DFT results

ordered In0.375Ga0.375Al0.25P (space group P-4, No. 81), neutral Ga on the In site (GaIn) (site 2 of 2), 32-atom cell, from the pure elements
functional: HSE
remark: doubtful: it includes the strain energy of another functional's geometry
E_f: -0.33 eV

ZrTi2Te6 (space group P-31m, No. 162), sheet, 1 layer
functional: r2SCAN+rVV10
enthalpy of formation: -0.81 eV atom⁻¹

MoTe2, Ta substitutional on Mo (TaMo) in a sheet, 1 in 12
functional: GGA-PBEsol
E_vac − E_F: 4.98 eV

ScPd2Cu (space group I4/mmm, No. 139), (100) surface, 4.0 Å film
functional: MACE-MPA-0 (machine-learned potential)
E_surf: 1.40 J/m2

ordered Hg0.4Zn0.6Se (space group Cm, No. 8), neutral Zn on the Hg site (ZnHg), 30-atom cell, from the pure elements
functional: r²SCAN
E_f: -1.13 eV

Hf2ZrS3Se3 (space group P31m, No. 157), sheet, 3 layers
functional: rVV10
remark: doubtful
E_vac − E_VBM: 5.94 eV

In3S4 (space group I4_1/amd, No. 141), Cd substitutional on In (CdIn) (6-fold site), 1 in 12
functional: GGA-PBEsol
cell length a: 7.767 Å
cell parameter along the c axis: 10.92 Å
average distance from the dopant site to its 6 nearest neighbors: 2.677 Å
lattice volume change on a per-atom basis: -0.656 %

In3NAsSb (space group Cm, No. 8), (010) surface, 4.1 Å film
functional: DFT-LDA
E_vac − E_VBM: 5.21 eV

Sc2MnMoO6 (space group R3, No. 146)
functional: DFT-LDA
remark: doubtful
total magnetic moment per atom: 0.30 Bohr magnetons per atom

Mg3La4Sc, (110) film, about 11 Å thick
functional: GGA-PBEsol
mean density of states in a window of roughly ±0.2 eV centred on E_F: 1.368 states/eV per atom

BiAlB2O6 (space group C2, No. 5), Cd substitutional on Al (CdAl), 1 in 4
functional: HSE
computed maximum bandgap in the neighbourhood of the Fermi energy: 4.482 eV
computed energy separation between the highest filled and lowest empty states: 0.706 eV
total spin moment m_s of the cell: 1 μ_B
maximum spin magnetic moment on a single atom: 0.235 μ_B

TaNi7As2 (space group I4/mmm, No. 139), (100) surface, 5.5 Å film
functional: SOGGA
mean density of states in a window of roughly ±0.2 eV centred on E_F: 0.805 states/eV per atom